{"compound": "Cd2KPrS4", "space_group": "#164", "system": "carriers: electrons", "method": "full matrix elements in PBEsol, on HSE06's bands", "electron mobility calculated with full electron–phonon matrix elements [cm2/V·s]": 150}
{"compound": "CsLiGa2S2Cl4", "space_group": "C2/c", "system": "(110) surface", "method": "DFT (r2SCAN)", "remark": "perhaps lowered by a distortion", "surface formation energy [J/m2]": 0.09}
{"compound": "Bi2Cs4Mg", "space_group": "#61", "method": "DFT (r2SCAN)", "crystallographic density Dx [g cm⁻³]": 4.30, "decomposition energy (negative if stable) [meV atom⁻¹]": 52, "E_coh [eV/atom]": 1.79}
{"compound": "AsAuBa2", "space_group": "#225", "method": "r²SCAN+rVV10", "atomic volume [Å3/atom]": 31.0}